Calculated properties

According to PBEsol, the (100) surface of SrPdIn4 [P21/m] (13.2 Å film) has a density of states within about 0.2 eV of the Fermi level of 0.437 states/eV per atom.
According to rMS-RPBEl, the (1 0 0) face of CaCoNiSi₂ [I4̄m2, tetragonal] (3.9-Å-thick slab) (remark: doubtful) has a density of states within about 0.2 eV of the Fermi level of 0.642 states/eV per atom.
According to HSE06, Ti₄InGeC₂ [P6̄m2, hexagonal] has a density of states within about 0.2 eV of the Fermi level of 0.320 states/eV per atom.
At the r2SCAN level, the (1 1 0) face of Hf₄ZrFe₅ [P4/mmm, tetragonal] (8.8-Å-thick slab) shows a density of states within about 0.2 eV of the Fermi level of 0.723 states/eV per atom, a spin polarisation near the Fermi level of -46.30 % and a largest spin moment on one atom of 2.046 μB.
At the r2SCAN level, the (001) surface of YScPd [Pnma] (4.2 Å film) shows a density of states within about 0.2 eV of the Fermi level of 0.658 states/eV per atom.
According to HSE06, the (1 1 0) face of Zr₂Co₃Si₄ [Cmce, orthorhombic] (9.6-Å-thick slab) has a density of states within about 0.2 eV of the Fermi level of 0.412 states/eV per atom.
According to LDA+SOC, V₃W [Fm3̄m, cubic] has a density of states within about 0.2 eV of the Fermi level of 1.327 states/eV per atom and a mean Fermi velocity of 4.378 10⁵ m/s.
According to rev-vdW-DF2, the (1 0 0) face of beta-TiCu₃ (8.5-Å-thick slab) has a density of states within about 0.2 eV of the Fermi level of 0.825 states/eV per atom.
At the LDA level, the (101̄0) face of MgNi₂In [P6₃/mmc, hexagonal] (3.7-Å-thick slab) shows a density of states within about 0.2 eV of the Fermi level of 0.863 states/eV per atom.
According to r2SCAN+SOC, the (0 1 0) face of Nb₃Ru [Immm, orthorhombic] (9.0-Å-thick slab) has a density of states within about 0.2 eV of the Fermi level of 0.815 states/eV per atom.
At the rVV10 level, Ca₃IrAl₃Si₂ [P6̄2m, hexagonal] (remark: doubtful) shows a density of states within about 0.2 eV of the Fermi level of 0.685 states/eV per atom.
According to HSE06, the (001) surface of Ta4Nb [I4/m] (9.8 Å film) has a density of states within about 0.2 eV of the Fermi level of 0.623 states/eV per atom.